compound	symmetry	functional	result	expt.
In2IrO6	P42/mnm	HSE06	calculated Eg (direct) 1.34 eV	-
Zn2In2O5	R3m	HSE06	calculated Eg (direct) 2.47 eV; calculated fundamental gap including spin–orbit effects 2.46 eV; density 6.29 g/cm3; energy relative to competing phases 86 meV/atom	Zn2In2O5 (phase not stated): band gap = 2.9 eV (3.6e+20 carriers per cm³)
SrI4	C2/m	HSE06	calculated Eg (direct) 2.54 eV; calculated fundamental gap including spin–orbit effects 2.30 eV	-
K2Ga3	I4/mmm	HSE06	calculated Eg (direct) 0.88 eV	-
ordered Mg0.75Zn0.25S	P-43m	HSEsol	calculated Eg (direct) 4.03 eV; density 2.57 g/cm3; energy relative to competing phases 58 meV/atom	-
CsGaS2-mC16	-	HSE06	calculated Eg (direct) 4.31 eV; calculated fundamental gap including spin–orbit effects 4.30 eV	-
CuPt-ordered Ga0.5Al0.5As	-	HSE06	calculated Eg (direct) 1.72 eV	-
AsSe2	C2	r2SCANh	calculated Eg (direct) 2.28 eV; calculated fundamental gap including spin–orbit effects 2.01 eV; density 4.41 g/cm3; energy relative to competing phases 14 meV/atom	-
RbLuZnSe3	Cmcm	r2SCANh	calculated Eg (direct) 3.23 eV; calculated fundamental gap including spin–orbit effects 3.12 eV; density 5.56 g/cm3; energy relative to competing phases -10 meV/atom	-
hafnium tungstate	C2/c	HSE06	calculated Eg (direct) 5.05 eV; calculated fundamental gap including spin–orbit effects 4.99 eV	-
SrBi2Te4	R-3m	HSE06	calculated Eg (direct) 1.27 eV	-
AgV3O8	P21/m	r²SCAN	calculated Eg (direct) 1.00 eV	-